First-principles data

ordered Al0.25In0.75 (P6_3/mmc, No. 194) / rev-vdW-DF2 (remark: doubtful: it includes the strain energy of another functional's geometry) / enthalpy of mixing ΔH_mix with respect to pure P63/mmc aluminum and P63/mmc indium 107.9 meV per atom